Calculated properties

K2MgH3F (Immm, #71) / r²SCAN / lowest zone-center optical phonon frequency (negative if imaginary) 113.1 cm⁻¹ / average ε_∞ 2.620 / direction-averaged n(0) 1.619
SrPbLaTaO6 (Cm), on the lattice of BaSrLaTaO6 / GGA-PBEsol / lowest zone-center optical phonon frequency (negative if imaginary) -36.69 cm⁻¹
Pb2MnTeO6 (Fm-3m, #225) / vdW-DF2 (remark: not the ground state; doubtful) / lowest zone-center optical phonon frequency (negative if imaginary) -207.6 cm⁻¹
MgIr2Sn2 (P-3m1, #164) / GGA-PBEsol / lowest zone-center optical phonon frequency (negative if imaginary) 75.93 cm⁻¹
PbSi4O9 (C2) / GGA-PBEsol / lowest zone-center optical phonon frequency (negative if imaginary) 56.29 cm⁻¹ / average ε_∞ 3.545 / direction-averaged n(0) 1.883
Ta5ZrCN2 (P3m1, #156) / PET-OMat-S (machine-learned potential) / lowest zone-center optical phonon frequency (negative if imaginary) 45.20 cm⁻¹
CaRuNiSi2 (I-4m2, #119) / GGA-PBEsol / lowest zone-center optical phonon frequency (negative if imaginary) 194.2 cm⁻¹ / basal-plane ρ_e-ph at 300 K 14.95 micro-ohm cm / c-axis electron-phonon resistivity at 300 K 11.20 micro-ohm cm / dimensionless electron–phonon coupling λ_el-ph 0.220 / electron mean free path (EMFP) at 300 K 11.73 nm
Sb4Se3 (R-3m), +1% uniaxial strain along [1-100] / r2SCAN+D3(BJ) / lowest zone-center optical phonon frequency (negative if imaginary) 25.43 cm⁻¹